r2SCAN+rVV10 predicts that MgGa$_2$SnAs$_4$(101) surface (I$\bar{4}$2m) (As termination above Ga, As and Mg, from the bulk band edges) has an ionization energy of 5.4 eV.
HSE06 predicts that BaYFe$_2$O$_5$(112) surface (P4/mmm) (Fe termination above 2 O, from the bulk band edges) has an ionization energy of 3.3 eV.
r2SCAN predicts that MgGa$_2$TeO$_6$(110) surface (C2/c) (O termination above Ga and O, from the bulk band edges) has an ionization energy of 7.3 eV.
r2SCAN+rVV10 gives CdZnSe$_2$(100) surface (P$\bar{4}$m2) (ZnSe termination above CdSe, from the bulk band edges) an ionization energy of 6.0 eV.
r2SCAN predicts that Sc$_2$IrO$_6$(110) surface (P4$_2$/mnm) (O termination above 2 O, from the bulk band edges) has an ionization energy of 6.8 eV.
r2SCAN+U predicts that WMo$_2$O$_6$(100) surface (P4$_2$/mnm) (O termination above 2 O, from the bulk band edges) has an ionization energy of 6.7 eV.
r2SCAN+rVV10 gives the (100) surface of CdBeTe2 (Pmc21) (ending in CdTe over BeTe, from the bulk band edges) an ionization energy of 5.0 eV.
r2SCAN gives quartz-type boron arsenate(10$\bar{1}$0) surface (O termination above half a layer of O, B (out of BAs), As (out of BAs), half a layer of O, O and O, from the bulk band edges) an ionization energy of 9.8 eV.
r2SCAN predicts that KNaThF$_6$(01$\bar{1}$1) surface (P$\bar{3}$) (F termination above KF$_2$, from the bulk band edges) has an ionization energy of 9.0 eV.
r2SCAN predicts that MgZn$_7$O$_8$(021) surface (Cm) (Zn$_4$O$_4$ termination above MgZn$_3$O$_4$, from the bulk band edges) has an ionization energy of 6.3 eV.
HSE06 gives Ga$_4$SnO$_8$(20$\bar{1}$) surface (C2/m) (O termination above Ga, from the bulk band edges) an ionization energy of 9.9 eV.
r2SCAN+U predicts that Ni(VO)$_2$(PO$_4$)$_2$(10$\bar{1}$) surface (P2$_1$/c) (V termination above 2 O, from the bulk band edges) has an ionization energy of 6.0 eV.